DFT results

Within PBEsol+SOC, Ti₂CoNi₃Al₆ in I4mm (remark: doubtful: it includes the strain energy of another functional's geometry) is found to have a mixing energy relative to TiNi₂Al₃ and TiCo₂Al₃ in the P4/mmm structure of 8.674 meV atom⁻¹.